First-principles data

According to r²SCAN, HgSnAs (space group C2) has a mean bond length between the Hg site and its 4 nearest neighbours of 2.804 Å.

At the r²SCAN level, Hg₂SiGe₂ (space group Cm) shows a mean bond length between the Hg site and its 4 nearest neighbours of 2.804 Å.

At the r²SCAN level, Ag₂HgSnSTe₃ (space group Cc) shows a mean bond length between the Hg site and its 4 nearest neighbours of 2.789 Å.

According to r²SCAN, Hg₃SeTe₂ (space group Cc) has a mean bond length between the Hg site and its 4 nearest neighbours of 2.794 Å.

At the HSE level, Be₂HgSe₃ (space group Cc) shows a mean bond length between the Hg site and its 4 nearest neighbours of 2.635 Å.

According to r²SCAN, Cu2HgIn2Se5 (space group Cm) has a mean bond length between the Hg site and its 4 nearest neighbours of 2.683 Å.